Computed values

Ti2ZrN3 [Immm] (+0.5% biaxial strain in the (001) plane) was studied in PET-OMAD-S (machine-learned potential), where its strain energy equals 0.781 meV/atom and its ⟨σ∥⟩ (tension positive) equals 2.394 GPa. Pb2P2S7 [C2] (-0.5% uniaxial strain along [001]) was studied in PET-OMat-S (machine-learned potential) (remark: doubtful: it relaxed to a cell whose proportions differ from the given one's by over 8%), where its strain energy equals 0.033 meV/atom and its uniaxial normal stress (compression negative) equals -0.082 GPa. Within DFT-r2SCAN, beta-TaNO [P21/c] (-3.6% uniaxial strain along [001]) is found to have a strain energy of 18.60 meV/atom and a uniaxial normal stress (compression negative) of -14.90 GPa. CdSnS2 [P4/mmm] (+1% uniaxial strain along [100]) was studied in PET-OMAD-S (machine-learned potential), where its strain energy equals 0.395 meV/atom and its uniaxial normal stress (compression negative) equals 0.587 GPa.